DFT results

Compound	System	Theory	Remark	Quadrupole coupling C_Q of ²H [MHz]	Field-gradient asymmetry η
amorphous InGaZnO4 of low density (5.24 g/cm³)	H atom (of a hydroxyl; nearest O at 0.977 and 2.07 Å; its O has In at 2.07 Å (which has 6 O), In at 2.11 Å (6 O)) at an O vacancy holding two H (charge +2; as one H on metal and a hydroxyl; the missing O was bonded to 2 Ga and 2 Zn; nearest metals Ga at 1.8 Å, Ga at 1.9 Å, Zn at 2.6 Å, Zn at 3.4 Å and Zn at 3.6 Å)	LAK on r2SCAN geometries	such values missed their lab check, which had only other elements; a learned potential made the glass; includes a lasting rearrangement of the glass	0.258	0.08